{"compound": "cubic indium(III) phosphide", "space_group": "F-43m", "system": "P-site C adjacent to P on the In site, charge +1, atom: P with 1 C at 1.78 Å and 3 P at 2.30 Å, part of the defect", "method": "r²SCAN ΔSCF", "remark": "such values missed their lab check, which had only other elements; one k-point can split like atoms by about 0.3 eV", "core-level P 2p binding-energy shift (relative to the perfect crystal) [eV]": 3.41, "initial-state part of the P 2p shift (relative to the perfect crystal) [eV]": 3.20, "final-state (screening) part of the P 2p shift (relative to the perfect crystal) [eV]": 0.21}
{"compound": "cubic gallium(III) phosphide", "system": "Ga-site Zr, charge +1, atom: P with 3 Ga at 2.38 Å and 1 Zr at 2.51 Å, 2.5 Å from the defect", "method": "HSE06 ΔSCF on r²SCAN geometries", "remark": "such values missed their lab check, which had only other elements; one k-point can split like atoms by about 0.3 eV", "core-level P 2p binding-energy shift (relative to the perfect crystal) [eV]": 0.14}